DFT results

| compound | space group | system | method | remark | result |
|---|---|---|---|---|---|
| baddeleyite-type hafnium oxide | - | vacant oxygen site, charge -2, spin 1, on the O site with 4 Hf at a mean 2.20 Å, about C1 symmetry, nucleus: Hf with 6 O at 2.06 to 2.28 Å, 3.86 Å from the atom with the most spin | r²SCAN on HSE06 geometries | the ground state is unsure | ∫(ρ↑ − ρ↓) dV over the atom's Voronoi cell 0.166 electrons |
| Pb-substituted SiGe (F-43m, 3.12% Pb occupancy on the Si site, 7.3×10²⁰ cm⁻³) | - | ordered alloy supercell, periodic charge-neutral doping, pristine r2SCAN lattice constants, SOC not included | HSE06 on r²SCAN geometries | not checked against measurements | root-mean-square matrix element for electron scattering by dopants, multiplied by the cell volume, at wavevector transfer 0.57 Å⁻¹ and 0.04 eV from the band edge 38 eV Å³ |
| surface reaction CH$_3$CH$_2$CH$_3$* → CH$_3$CH$_2$CH$_2$* + H* on the Si-terminated MnP-type RhSi(011) surface (axes b < a < c) | - | - | r²SCAN+rVV10//rev-vdW-DF2 | not checked against measurements | ΔE of reaction with adsorbates at infinite separation -0.42 eV |
| interstitial nitrogen just below the silicon-terminated (10$\bar{1}$2) surface of TaSi$_2$ | - | most stable subsurface site within 2.15 Å of the surface, 1.0 N per nm² | RPBE on rescaled rev-vdW-DF2 geometries | the same calculation in rev-vdW-DF2 missed its lab check on pure metals | reaction energy ΔE for NH$_3$(g) → absorbed N + 3/2 H$_2$(g) (ΔE < 0 exothermic) 1.69 eV; ΔE relative to on-surface N 1.79 eV |
| wurtzite AlN with La on 8.33% of the cation sites | - | (0001) film at +2% biaxial strain, one quasi-random Al44La4N48 cell | GGA-PBEsol | the same calculation in r2SCAN+rVV10 missed its lab check | kt² 12.4 % |
| H-free a-SiO_xC_y with 9 at.% C (cell composition Si$_{42}$C$_{10}$O$_{64}$) | - | one NO molecule, at one cell's bottleneck, in a ring of 7 Si and 7 O atoms, centred 2.29 Å from the nearest atom of the undisturbed glass, closest contact O to O 2.50 Å, at the transition state | r²SCAN+rVV10 | the glass is a bond-switching model; the search can miss sites where the gas takes an electron or reacts; the barrier is only a lower bound for its path | harmonic vibrational frequency of the guest's highest mode with the glass atoms frozen 1990 cm-1; harmonic vibrational frequency of the guest's 2nd highest mode with the glass atoms frozen 290 cm-1; 3rd highest harmonic frequency of the guest (host atoms fixed) 180 cm-1; 4th highest harmonic normal-mode frequency of the gas species with the glass network fixed 180 cm-1; 5th highest harmonic normal-mode frequency of the gas species with the glass network fixed 150 cm-1 |
| the reaction H2* → 2 H* on Ru(10-15) precovered with 2.4 (EtCp) per nm² | - | 1.69 nm² cell | harmonic transition-state theory on r²SCAN+rVV10//rev-vdW-DF2 | the same calculation in rev-vdW-DF2 missed its lab check on clean surfaces' barriers | base-10 logarithm of the per-site reverse rate constant in s⁻¹ at 300 °C and unit coverages 5.8; log10(reaction probability per collision from the gas) at 300 °C, site blocking by the layer ignored 0.0 |
| orthorhombic Ru$_2$Si | Pnma | r2SCAN-relaxed structure, b < a < c | PBEsol + Boltzmann transport with a constant mean free path | the same calculation in r2SCAN missed its lab check; a component's sign depends on the scattering that is assumed | normal Hall coefficient at 295 K (low field along a, negative for n-type conduction) 1.86 ×10⁻¹⁰ m³/C; ordinary low-field Hall coefficient R$_H$ for B ∥ b at 295 K (negative for electrons) 1.37 ×10⁻¹⁰ m³/C; low-field ordinary Hall coefficient R$_H$ at 295 K for B ∥ c -0.372 ×10⁻¹⁰ m³/C; directionally averaged low-field Hall coefficient R$_0$ at T = 295 K 0.952 ×10⁻¹⁰ m³/C |
| interstitial O in amorphous In-Ga-Zn-O with an In:Ga:Zn atomic ratio of 1:3:2 | - | site with a peroxo group for q = 0, binding Ga (1.87 Å) and Zn (2.03 Å) through one O, Zn (2.13 Å) and In (2.20 Å) through the other | HSE | a learned potential made the glass; not checked against measurements, and a related check on crystals missed; a single hole may be bound too weakly; one site in one model; includes a lasting rearrangement of the glass | effective U of the defect -0.83 eV |
| La2O3 | P-3m1 | A-type structure, in shear on (10-11) along [-12-10], other stresses relaxed | GGA-PBEsol | the indices depend on the axes' setting, which may be turned 180° about c from the usual one | shear stress based on instantaneous area at a shear strain γ of 1.4% 0.32 GPa; shear stress based on instantaneous area at a shear strain γ of 3.5% 0.78 GPa; shear stress based on instantaneous area at a shear strain γ of 7% 1.57 GPa; shear stress based on instantaneous area at a shear strain γ of 10.5% 2.37 GPa; shear stress based on instantaneous area at a shear strain γ of 14% 3.14 GPa; shear stress based on instantaneous area at a shear strain γ of 17.5% 3.77 GPa |
| aluminum and yttrium co-doped monoclinic ZrO$_2$ (P21/c) on 6.25% and 6.25% of cation sites respectively, with 3.12% of O sites vacant for charge compensation | - | relaxed lattice parameters and positions (zero stress), one Zr$_{28}$Al$_2$Y$_2$O$_{62}$ SQS, no configurational averaging | r²SCAN | not checked against measurements | average high-frequency dielectric constant ε$_∞$ 4.64 |
| cubic platinum (Pt) | Fm$\bar{3}$m | nitrogen interstitial migration, at the top of the highest barrier on the 3D diffusion pathway, 4 Pt neighboring N | r²SCAN | run without spin, though r2SCAN would give the crystal moments | lower vibrational energy ħω of N perpendicular to the migration path (host atoms fixed) 76 meV; higher vibrational energy ħω of N perpendicular to the migration path (host atoms fixed) 94 meV |